DFT results

## Ti5Sn3Se (P63/mcm)
r²SCAN results
average interband ε₂ between 800 and 2500 nm: 36

## PtZn5 (C2/m)
r²SCAN results
unscreened plasma energy of the conduction electrons: 7.63 eV
smallest eigenvalue of the unscreened plasma frequency tensor: 7.20 eV
energy of the lowest plasmon mode: 14.05 eV
−ε_1/ε_2 at 633 nm: 0.61
solar absorptance α_s (opaque): 27 %
daylight transmission at 10 nm thickness: 20 %

## Sc4Np4O11 (Pm)
r²SCAN+U results
Bader partial charge averaged over Sc sites: 1.94 e
Bader partial charge averaged over Np sites: 1.99 e
Bader partial charge averaged over O sites: -1.40 e

## Ac2ONF (P3m1)
r²SCAN results
E_hull: 16 meV per atom
cohesive energy per atom: 6.09 eV/atom
ρ_calc: 8.73 g/cm3
heat of formation with spin-orbit effects included: -2.976 eV/atom

## LaIr4Se8 (R-3m)
r²SCAN results
N(E_F) with SOC: 0.56 per eV per atom

## Y3Pt4In7 (C2/m)
r²SCAN results
n(In 5p) per atom summed over filled states: 2.2
occupied In 5p band center relative to the Fermi level: -3.36 eV

## Ba2LaAlS5 (Cmc21)
r²SCAN+rVV10 results
stiffness coefficient c11: 96.7 GPa
stiffness coefficient c12: 30.5 GPa
stiffness coefficient c13: 33.6 GPa
stiffness coefficient c22: 55.7 GPa
stiffness coefficient c23: 34.5 GPa
stiffness coefficient c33: 58.9 GPa

## Ni2Pt6Au (C2/m)
r²SCAN results
E_form: 0.0 eV/atom